First-principles data

## cubic Sn3SiGe4 (space group P-43m)
DFT-PBEsol results
density of states N(E) averaged over approximately EF ± 0.4 eV: 0.066 states/eV per atom
polycrystalline shear modulus in the Voigt-Reuss-Hill approximation: 35.61 GPa
Young's modulus (Voigt–Reuss–Hill average): 88.85 GPa
alloy formation enthalpy from the F-43m parent compounds SiGe and SnGe: 27.09 meV atom⁻¹
Poisson's ratio νH in the Hill approximation: 0.248
empirically estimated Vickers hardness: 5.377 GPa